Calculated properties

formula  symmetry  functional  result
hexagonal Mg<sub>3</sub>PdAl<sub>5</sub>  P-62m, no. 189  r2SCAN, for the best-conducting or the mean polarisation  lowest plasmon energy ħω_p (highest-conductivity or averaged polarization) 14.70 eV
tetragonal TmOBr  P4/nmm, no. 129  vdW-DF-cx  formation energy -3.07 eV atom⁻¹
Rb(AsF3)(BF4)  P-1  HSE  calculated band gap 7.25 eV
Lu2IrGeTe  R3m  r²SCAN  volume 23.3 A^3/atom
MnFe2As  P4/mmm  r²SCAN  volume 13.0 A^3/atom
scheelite-type thallium perrhenate  -  r2SCAN+rVV10  static dielectric constant 9.2
monoclinic Hg<sub>3</sub>Ta<sub>2</sub>O<sub>2</sub>F<sub>8</sub>  P2<sub>1</sub>/c, no. 14  r2SCAN+rVV10  ρ<sub>calc</sub> 7.48 g/cm^3; atomization energy per atom 4.76 eV atom⁻¹
Ba2P7I  P21/m  r2SCAN+rVV10  four-phonon scattering fraction for heat-carrying modes at 300 K from the Boltzmann transport equation with r2SCAN 10 %; largest eigenvalue of κ<sub>lat</sub> (r2SCAN, phonon BTE, T = 300 K) 1.45 W/mK